First-principles data

Compound	Case	Functional	Remark	DH/DD at 100 °C	DH/DD at 200 °C	DH/DD at 300 °C	DH/DD at 400 °C
H interstitial in amorphous In-Ga-Zn-O (In:Ga:Zn = 4:1:1)	174-atom supercell, sample 6	r2SCAN + transition-state theory	a learned potential made the glass; not checked against measurements	1.7	1.6	1.6	1.5
H interstitial in amorphous In-Ga-Zn-O (In:Ga:Zn = 10:1:1)	177-atom supercell, sample 4	r2SCAN + transition-state theory	a learned potential made the glass; not checked against measurements	2.5	2.0	1.8	1.6
interstitial H in amorphous In-Ga-Zn oxide (In:Ga:Zn = 3:1:2)	168-atom sample no. 1	r2SCAN + transition-state theory	a learned potential made the glass; not checked against measurements	3.1	2.2	1.8	1.6
H interstitial in amorphous In-Ga-Zn-O (In:Ga:Zn = 1:4:1)	174-atom supercell, sample 2	r2SCAN + transition-state theory	a learned potential made the glass; not checked against measurements	2.3	1.8	1.7	1.6
interstitial H in amorphous In-Ga oxide (In:Ga = 1:1)	180-atom sample no. 6	r2SCAN + transition-state theory	a learned potential made the glass; not checked against measurements	2.2	1.8	1.7	1.6
interstitial H in amorphous In-Ga-Zn oxide (In:Ga:Zn = 1:2:1)	171-atom sample no. 3	r2SCAN + transition-state theory	a learned potential made the glass; not checked against measurements	3.7	2.5	2.1	1.9
H interstitial in amorphous In-Ga-Zn-O (In:Ga:Zn = 4:2:3)	168-atom supercell, sample 3	r2SCAN + transition-state theory	a learned potential made the glass; not checked against measurements	3.4	2.5	2.1	1.8
interstitial H in amorphous Ga-Zn oxide (Ga:Zn = 1:5)	150-atom sample no. 1	r2SCAN + transition-state theory	a learned potential made the glass; not checked against measurements	2.0	1.7	1.6	1.5
H_i in low-density a-InGaZnO4 (ρ = 4.75 g/cm³)	168-atom supercell, sample 7	r2SCAN + transition-state theory	a learned potential made the glass; not checked against measurements	3.4	2.6	2.3	2.1